At the LDA level, a (112̄0) slab of ordered In₀.₅Al₀.₅As₀.₅Sb₀.₅ (R3m) (10.8 Å film) (remark: doubtful: it includes the strain energy of another functional's geometry) shows a surface energy σ of 0.59 J/m². According to r²SCAN+SOC, the (100) surface of SrIrBN (P4/nmm) (9.4 Å film) (remark: doubtful: it includes the strain energy of another functional's geometry) has a surface energy σ of 1.63 J/m². At the r²SCAN level, a (101) slab of ordered Ta₀.₅Nb₀.₅C (I4₁/amd) (8.0 Å film) shows a surface energy σ of 2.42 J/m². At the r²SCAN level, a (100) slab of Mo₂CoB₂ (Immm) (6.3 Å film) shows a surface energy σ of 4.05 J/m². At the vdW-DF3-opt1 level, a (100) slab of Tl₄InBr₅ (I4/m) (20.7 Å film) (remark: doubtful: it includes the strain energy of another functional's geometry) shows a surface energy σ of 0.19 J/m². At the HSE06 level, a (100) slab of TaNi₅ (Cmmm) (3.6 Å film) (remark: doubtful: it includes the strain energy of another functional's geometry) shows a surface energy σ of 2.51 J/m². At the PBEsol level, a (112̄0) slab of Hf₂ZrNbN₄ (R3̄m) (7.9 Å film) shows a surface energy σ of 2.88 J/m². At the r²SCAN+D3(BJ)-ATM level, a (101̄0) slab of ScV₂B₆ (P6/mmm) (9.1 Å film) shows a surface energy σ of 4.36 J/m². At the PET-OMat-S+D3(BJ) (machine-learned potential) level, the (100) surface of AgInSe2 (Pna21) (3.7 Å film) shows a surface energy σ of 0.40 J/m². According to HSE06, a (101̄0) slab of Ti₂InN MAX phase (10.6 Å film) (remark: doubtful: it includes the strain energy of another functional's geometry) has a surface energy σ of 2.32 J/m². According to BEEF-vdW, a (101) slab of SrNi₄In₂ (I4/mcm) (13.8 Å film) (remark: doubtful: it includes the strain energy of another functional's geometry) has a surface energy σ of 1.03 J/m². According to HSE06, a (112̄0) slab of HfZr₂NbN₄ (R3m) (7.9 Å film) (remark: doubtful: it includes the strain energy of another functional's geometry) has a surface energy σ of 2.68 J/m².